Crystal, System, Functional, Remark, Result
C substituting for Si at the coincidence interface of C54 TiSi2(001) with Si-terminated 3C-SiC(111), "most stable site, one solute atom per 0.59 nm², matched at 3:7 surface cells, rotated by 10.7°, SiC strained by 1.6% and 1%, with a the shortest axis and c the longest", r2SCAN, "an idealized interface, with no sites tried inside the SiC", distance from the C solute to the nearest Si atom 1.88 angstrom; distance from the C solute to the nearest Ti atom 2.09 angstrom; Bader charge on the C solute atom -2.42 e; local magnetic moment of the C solute from Hirshfeld analysis 0.00 μB; Voronoi volume of the C solute 11.2 Å^3
C substituting for Si at the coincidence interface of Si-terminated NiSi2(111) with Ti-terminated TiN(111), "optimal segregation site, A = 0.88 nm² per solute, coincidence lattice of 7:12 surface meshes, azimuthal rotation 10.9°, TiN strained by -2.8% and -2.8%", r2SCAN, "an idealized interface, with no sites tried inside the TiN", distance from the C solute to the nearest Si atom 2.03 angstrom; distance from the C solute to the nearest Ni atom 2.12 angstrom; distance from the C solute to the nearest Ti atom 2.12 angstrom; Bader charge on the C solute atom -1.72 e; Voronoi volume of the C solute 11.1 Å^3
interfacial carbon interstitial in coincidence-matched tetragonal MoSi₂(110)/3C-SiC(111) with the SiC slab terminated by Si, "optimal segregation site, A = 0.71 nm² per solute, coincidence lattice of 4:9 surface meshes, azimuthal rotation 0.1°, SiC strained by -2% and -2.3%", r2SCAN, "an idealized interface, with no sites tried inside the SiC", distance from the C solute to the nearest Si atom 1.79 angstrom; distance from the C solute to the nearest Mo atom 2.43 angstrom; Bader charge on the C solute atom -2.62 e; Voronoi volume of the C solute 10.5 Å^3
C_i at the (211) twin in C11b WSi₂, "most favorable segregation site, 1 solute per 0.85 nm²", r2SCAN, -, distance from the C solute to the nearest Si atom 1.82 angstrom; distance from the C solute to the nearest W atom 2.30 angstrom; Bader charge on the C solute atom -2.61 e; Voronoi volume of the C solute 10.3 Å^3